[DFT-r2SCAN] Ti8PdAg3 [P4/mmm]: mean atomic volume = 16.8 Å^3/atom
[DFT-r2SCAN] tetragonal TaNi5Cu2 [I4/mmm, No. 139]: imaginary part of the interband dielectric function at 0.5 eV = 59, imaginary part of the interband dielectric function at 0.75 eV = 56, imaginary part of the interband dielectric function at 1 eV = 55, imaginary part of the interband dielectric function at 1.25 eV = 38, imaginary part of the interband dielectric function at 1.5 eV = 41, imaginary part of the interband dielectric function at 2 eV = 33
[r²SCAN+U+rVV10] monoclinic AcMn2I8 [C2/m, No. 12]: Mn–I nearest-neighbor distance = 2.68 Å, Ac–I nearest-neighbor distance = 3.27 Å
[DFT-r2SCAN] Pt2MnAl [P4/mmm]: electric field gradient (EFG) V_zz at manganese nuclei = -1.51 ×10²¹ V/m², EFG asymmetry (Mn) = 0.00, abs(C_Q) for Mn = 12.0 MHz, highest ν_NQR(Mn) = 3.61 MHz, electric field gradient (EFG) V_zz at aluminum nuclei = -0.78 ×10²¹ V/m², EFG asymmetry (Al) = 0.00
[DFT-r2SCAN] orthorhombic BaIr2Si2 [Fddd, No. 70], 193Ir Mössbauer spectrum: isomer shift (IS) at the Ir site relative to Ir metal = 0.40 mm/s
[DFT-r2SCAN] tetragonal ZrPd2Al5 [I4/mmm, No. 139]: imaginary part of the interband dielectric function at 3 eV = 16, imaginary part of the interband dielectric function at 5 eV = 10
[r²SCAN+rVV10] C9H14ClNO4 [P-1]: avg. Bader charge (C) = 0.01 e, avg. Bader charge (H) = 0.14 e, avg. Bader charge (O) = -1.05 e, avg. Bader charge (N) = -1.17 e, avg. Bader charge (Cl) = 3.31 e
[DFT-r2SCAN] monoclinic WCoPt6 [C2/m, No. 12]: calculated SOC-corrected band gap = 0.00 eV